[HSE06 hybrid DFT] PbFBr, 2D sheet: valence band maximum below the vacuum level = 7.87 eV
[HSE06 hybrid DFT] reidite (zirconium silicate) [I41/a]: calculated bandgap = 6.05 eV; vs measured: ZrSiO4 (phase not stated): band gap 6.5 eV
[HSE06 hybrid DFT] CuSiBiS [R3m]: calculated minimum direct energy gap = 1.143 eV, median photon energy hν for optical transitions = 4.111 eV
[r2SCAN meta-GGA] YScSe2O6F2 [Pm], (010)-plane biaxial strain: +0.8%: elastic strain energy = 0.724 meV/atom, average in-plane stress (tensile positive) = 1.321 GPa